At the N12 level, a neutral Li$_\text{i}$ center in ordered PtS$_{0.8}$Se$_{1.2}$ (P3m1) (60-atom supercell, referenced to the pure elements) (remark: doubtful: it includes the strain energy of another functional's geometry) shows a formation energy of -0.79 eV.
According to r2SCAN, a Ni$_\text{Cu}$ center in intermetallic La$_3$Cu$_2$Zn$_7$ (C2/m) (1 of 6 replaced) (remark: doubtful: it includes the strain energy of another functional's geometry) has a substitution energy of -0.08 eV.